According to r2SCAN, Ag4 Sb1 Sn1 in P4/mmm (+1.5% (110) biaxial strain) has a lattice strain perpendicular to the (110) planes of -2.122 %.

According to r2SCAN, Ge2Si in I41/amd (-1% biaxial strain in the (110) plane) has a lattice strain perpendicular to the (110) planes of 0.706 %.

According to r2SCAN, rutile PbO2 (+1.5% (110) biaxial strain) has a lattice strain perpendicular to the (110) planes of -0.608 %.

At the r2SCAN level, Ir2 Zn1 Zr1 in P4/mmm (+1.5% (110) biaxial strain) shows a lattice strain perpendicular to the (110) planes of -1.058 %.

At the PBEsol level, ε-Ti2N in P42/mnm (-2% (110) biaxial strain) shows a lattice strain perpendicular to the (110) planes of 1.015 %.

According to r2SCAN, Y2NBi in P4/nmm (-1% biaxial strain in the (110) plane) has a lattice strain perpendicular to the (110) planes of 0.264 %.

According to HSE06, AgGaTe2 in I-42d (+3% biaxial strain in the (110) plane) has a lattice strain perpendicular to the (110) planes of -2.211 %.

At the r2SCAN level, Ru1 Sn2 in I4/mcm (-1% (110) biaxial strain) shows a lattice strain perpendicular to the (110) planes of 0.740 %.

At the HSE06 level, Mg1 Te2 Zn1 in I-42d (+0.5% (110) biaxial strain) shows a lattice strain perpendicular to the (110) planes of -0.406 %.

At the r2SCAN level, Ag5 Br1 I4 in I4/mmm (+1% (110) biaxial strain) shows a lattice strain perpendicular to the (110) planes of -1.001 %.

At the r2SCAN level, NbAs in I41md (-1% biaxial strain in the (110) plane) shows a lattice strain perpendicular to the (110) planes of 0.404 %.

According to r2SCAN, Cu4ZrS4 in I-42m (-0.8% biaxial strain in the (110) plane) has a lattice strain perpendicular to the (110) planes of 0.628 %.